Crystal, System, Theory, Remark, Arrhenius parameter Ea for the rate constant from the adsorbed state at 250 °C [eV], log10(k/s⁻¹) from the adsorbed state at 250 °C, log10 of the reverse rate constant in s⁻¹ at 250 °C, "Arrhenius activation energy of the gaseous product's desorption step, 250 °C [eV]", log10 of the desorption rate constant of the gaseous product in s⁻¹ at 250 °C, log10 γ (γ = reaction probability per collision) at 250 °C
amorphous SiO2 with 4.1 OH/nm², "reaction O-H* + Ru(EtCp)2 → O-Ru(EtCp)* + EtCpH (Ru(EtCp)2 = bis(ethylcyclopentadienyl)ruthenium) at a full inhibitor layer of trimethoxy(propyl)silane (bound by Si(nPr)(OMe)3 + H* → SiC5H13O2* + CH4O; 2.8 per nm²), less one molecule per cell,, at a gas pressure of 10 Pa, in a 1.45 nm² simulation cell", transition-state theory on rev-vdW-DF2//r²SCAN+rVV10, not checked against measurements; one patch of a glass that a learned potential made; the slab has a lower form; with estimated vibrations, 2.36, -11.7, 5.4, 1.23, 5.9, -23.9